crystal & space group & case & theory & remark & principal value of A(⁶⁹Ga) closest to zero [MHz] & middle principal value of A(⁶⁹Ga) by magnitude [MHz] & principal value of A(⁶⁹Ga) with the greatest magnitude [MHz] \\
\hline
wurtzite GaN & P63mc & Mn on Ga's site next to Zn on Ga's site, charge +1, spin 1, about Cs symmetry, nucleus: Ga with 4 N at 1.92 to 2.03 Å, 3.2 Å from the atom with the most spin, mean of 2 alike & HSE06 & the isotropic part lacks core polarization & 23.4 & 23.7 & 29.1 \\